## cubic PtAl₂ (platinum dialuminide) (Fm-3m), Ti_Al defect, rich limits from the elemental reference phases or the onset of spontaneous vacancy formation, neglecting secondary compound phases
PBEsol on r2SCAN geometries results
remark: not checked against measurements
solution energy of Ti under Pt-rich conditions, relative to bulk Ti: -0.79 eV
solution energy of Ti under Al-rich conditions, relative to bulk Ti: 0.51 eV

## clean RuO₂(110) surface, ordered monolayer of the thiol C8H18S (R-SH → RS* + H*, R = octyl, H* on a surface anion)
optB88-vdW on rev-vdW-DF2 geometries results
remark: this kind of calculation missed its lab check; r2SCAN+rVV10's magnetism here may be an artefact; at one density or more, a packing that reacted further is lower, so the layer may not last; at one density or more, without spin, though the layer may be magnetic
coverage Γ of lowest E per molecule (tested at 2.55, 3.4 and 5.1): 2.55 molecules/nm²